1. B1 MgO, $\mathrm{Rh_{Mg}}$ center, charge state +1, free-carrier scattering neglected: r2SCAN + T-matrix and Boltzmann transport (remark: this method missed its lab check on dopants that give free carriers; the defect's scattering is probably a little low) defect concentration for a 10% reduction in lattice thermal conductivity at room temperature 3.2e+19 cm^-3, defect concentration for a 50% reduction in lattice thermal conductivity at room temperature 5.1e+20 cm^-3
2. ZnInGaO4 (R3m), As on Ga's site, ordered model, charge +2, no free-carrier scattering, averaged over directions: r2SCAN + T-matrix and Boltzmann transport (remark: this method missed its lab check on dopants that give free carriers; the defect's scattering is probably a little low; the real, disordered material conducts heat much less well) defect concentration for a 10% reduction in lattice thermal conductivity at room temperature 1e+20 cm^-3